DFT results

1. HfO2 (Pca21), Ti on Hf's site next to interstitial H, charge 0, spin 1/2, about C1 symmetry, nucleus: Hf with 7 O at 2.04 to 2.23 Å, 3.32 Å from the atom with the most spin: r2SCAN on HSE06 geometries (remark: the electron may be partly the host's own) atomic spin population (Voronoi partitioning) 0.004 electrons
2. 4H-silicon carbide, Mg–Sc complex (Mg(Si)–Sc(Si)), 4H polytype, charge -1, spin 1, on the hexagonal site of Si and the quasi-cubic site of Si, about C1 symmetry, nucleus: Si with 4 C at 1.80 to 1.89 Å, 1.8 Å from the atom with the most spin: DD-PBE0 on HSE06 geometries (remark: the ground state is unsure) atomic spin population (Voronoi partitioning) 0.006 electrons